Calculated properties

Within TASK, indium-site tungsten (WIn) in InSiTe3 in #162 (on 1 of 6 sublattice sites) is found to have a calculated widest gap near the Fermi level of 0.756 eV and a calculated gap between filled and empty levels of 0.756 eV.
In the lab, NbLa3O7 (phase not stated) shows a band gap of 3.9 eV (powder). NbLa3O7 in #63 was studied in hybrid DFT (HSE06), where its calculated widest gap near the Fermi level equals 4.466 eV and its calculated gap between filled and empty levels equals 4.466 eV.
When undoped MgSiO3 (enstatite, Pbca) is measured, the band gap is 8.8 eV (300 K, normal-incidence specular reflectance). Magnesium-site tungsten (WMg) in akimotoite (magnesium metasilicate) in #148 (on 1 of 14 sublattice sites) was studied in r2SCAN+rVV10, where its calculated widest gap near the Fermi level equals 4.229 eV.
In experiments on undoped CdSe (wurtzite, P63mc), the band gap is 1.75 eV (298 K). Within DD-RSH-CAM, cadmium-site zinc (ZnCd) in cadmoselite (cadmium selenide) (12.5% Zn substitution) (remark: doubtful: differences from other cells or methods may come from unequal k-meshes, smearings or other settings) is found to have a calculated widest gap near the Fermi level of 2.052 eV and a calculated gap between filled and empty levels of 2.052 eV.
Within hybrid DFT (HSE06), zinc-site nickel (NiZn) in zinc gallate spinel (on 1 of 4 sublattice sites) (remark: doubtful) is found to have a calculated widest gap near the Fermi level of 3.188 eV.
Selenium-site sulfur (SSe) (3-fold site) in a sheet of Bi2Sb2Se3Te3 (on 1 of 6 sublattice sites) was studied in DFT-PBEsol, where its calculated widest gap near the Fermi level equals 0.394 eV and its calculated gap between filled and empty levels equals 0.394 eV.
Within hybrid DFT (HSE06), PbThI5Br in #9 is found to have a calculated widest gap near the Fermi level of 3.164 eV and a calculated gap between filled and empty levels of 3.164 eV.
Phosphorus-site tin (SnP) in Al3CuP2Se2 in #115 (on 1 of 8 sublattice sites) was studied in DFT-PBEsol, where its calculated widest gap near the Fermi level equals 0.520 eV and its calculated gap between filled and empty levels equals 0.000 eV.
A neutral vacant phosphorus site (VP) (site 4 of 5) in Al2Ga5P5As2 in #8 (28 atoms per supercell) was studied in hybrid DFT (HSE06), where its calculated widest gap near the Fermi level equals 0.878 eV and its calculated gap between filled and empty levels equals 0.000 eV.
As measured, undoped Mg3N2 (anti-bixbyite, Ia-3) has a band gap of 2.8 eV. Within mBEEF, nitrogen-site germanium (GeN) (site 2 of 2) in cubic magnesium nitride (on 1 of 16 sublattice sites) is found to have a calculated widest gap near the Fermi level of 0.538 eV and a calculated gap between filled and empty levels of 0.483 eV.
Cadmium-site copper (CuCd) (site 2 of 3) in HgCd2S3 in #1 (on 1 of 12 sublattice sites) was studied in hybrid DFT (HSE06) (remark: doubtful), where its calculated widest gap near the Fermi level equals 0.594 eV.
A neutral vacant nitrogen site (VN) (site 2 of 3) in GaMnMg2N4 in #31 (32 atoms per supercell) was studied in hybrid DFT (HSE06), where its calculated widest gap near the Fermi level equals 0.782 eV, its calculated gap between filled and empty levels equals 0.782 eV, its net spin moment of the cell equals 9 μB and its largest spin moment on one atom equals 2.514 μB.